Calculated properties

r2SCAN with spin–orbit coupling predicts that KAg3Mg4F12 (space group #204) has a r2SCAN-calculated gap including spin-orbit effects of 2.97 eV.
r2SCAN with spin–orbit coupling predicts that C16H48Si8 (space group #2) has a r2SCAN-calculated gap including spin-orbit effects of 3.80 eV.
r2SCAN with spin–orbit coupling gives Cs4InBr5 (space group #79) a r2SCAN-calculated gap including spin-orbit effects of 3.57 eV.
r2SCAN with spin–orbit coupling predicts that RbPaNb2O8 (space group #164) has a r2SCAN-calculated gap including spin-orbit effects of 3.65 eV.
r2SCAN with spin–orbit coupling predicts that PdC10N2H8Cl4 (space group P-1) has a r2SCAN-calculated gap including spin-orbit effects of 2.16 eV.
r2SCAN with spin–orbit coupling gives C15H14O4S (space group #2) a r2SCAN-calculated gap including spin-orbit effects of 2.30 eV.
r2SCAN with spin–orbit coupling gives vanadium oxytrifluoride (space group #8) a r2SCAN-calculated gap including spin-orbit effects of 3.37 eV.
r2SCAN with spin–orbit coupling predicts that LaH2I (space group #164) has a r2SCAN-calculated gap including spin-orbit effects of 2.49 eV.
r2SCAN with spin–orbit coupling gives ordered Cs0.5Na0.5ClO4 (space group #166) a r2SCAN-calculated gap including spin-orbit effects of 6.61 eV.
r2SCAN with spin–orbit coupling gives LiSrTa2O6(OH) (space group #40) a r2SCAN-calculated gap including spin-orbit effects of 2.91 eV.
r2SCAN with spin–orbit coupling predicts that KCaAlF6 (space group #74) has a r2SCAN-calculated gap including spin-orbit effects of 7.82 eV.
r2SCAN with spin–orbit coupling predicts that P4O6S4 (space group #120) has a r2SCAN-calculated gap including spin-orbit effects of 4.44 eV.